Calculated properties

At the a mean-field microkinetic model on r2SCAN+rVV10//rev-vdW-DF2 (worse than guessing on published processes) level, [RhCl(CO)2]2 + HCOOH thermal ALD of Rh on an Rh(211) substrate (doses: 10 Pa for 2 s then 100 Pa for 10 s, with 5 s purges) (remark: this model missed its lab check; every site acts as a step edge in the model; the model has no sink for the precursor's carbon, so any that stays limits growth; the slab's lower magnetic state isn't used; unlimited, CVD-like growth from an endless supply of gas) shows a net Rh deposition per ALD cycle at 300 °C of 18 atoms/nm² and a net Rh deposition per ALD cycle at 400 °C of 740 atoms/nm². At the a mean-field microkinetic model on rev-vdW-DF2 (worse than guessing on published processes) level, RhSi deposition by thermal ALD on (011)-oriented, silicon-terminated RhSi (isostructural with MnP, b < a < c) exposed to dicarbonyl(η5-cyclopentadienyl)rhodium and then Si3H8 in each cycle (doses: 10 Pa for 2 s then 100 Pa for 10 s, with 5 s purges) (remark: this model missed its lab check; the model has no sink for the precursor's carbon, so any that stays limits growth; self-limited growth, with solid C favoured) shows a net Rh deposition per ALD cycle at 300 °C of 2.0 atoms/nm², a net Si deposition per ALD cycle at 300 °C of 2.7 atoms/nm², a net Rh deposition per ALD cycle at 400 °C of 8.5 atoms/nm² and a net Si deposition per ALD cycle at 400 °C of 11 atoms/nm².